Compound, Space group, Case, Functional, Result
TmP5, P21/m, calculated at 600 K, DFT-r2SCAN, frequency at which the normalised accumulated lattice thermal conductivity for 100 nm crystallites reaches 50% 67 cm^-1; frequency at which the normalised accumulated lattice thermal conductivity for 100 nm crystallites reaches 90% 168 cm^-1
C14H8Ag2N8, P-1, electron transport, HSE06 + SOC, maximum power factor divided by relaxation time at 300 K 5.5 ×10¹⁰ W/(m K² s); maximum power factor divided by relaxation time at 600 K 11 ×10¹⁰ W/(m K² s); maximum power factor divided by relaxation time at 900 K 13 ×10¹⁰ W/(m K² s)